DFT results

With DFT (PBEsol), we obtain for Li2GeMoO6 (space group #148) a lattice constant a of 5.013 Å, a unit-cell parameter c of 13.09 Å, a D_calc of 4.870 g/cc, an average nearest-neighbor distance of 1.907 Å, a shortest bond length from O to its first coordination sphere of 1.889 Å and a longest O–X distance (X = first-shell neighbor) of 1.969 Å.
With PBE+D3(BJ), we obtain for W2MoReS8 (space group #187) a lattice constant a of 3.154 Å, a unit-cell parameter c of 24.09 Å, a D_calc of 7.251 g/cc, an average nearest-neighbor distance of 2.402 Å, a shortest bond length from S to its first coordination sphere of 2.392 Å and a longest S–X distance (X = first-shell neighbor) of 2.409 Å.